Computed values

Within hybrid DFT (HSE06), HfSeH₂ (R3m) (remark: doubtful) is found to have a directional harmonic mean hole mass ⟨1/m_h*⟩⁻¹ of 0.665 m_0.
Within SevenNet-l3i5 (machine-learned potential), Cu₆SbSn (P6̄m2) is found to have a volume per atom of 15 A^3/atom.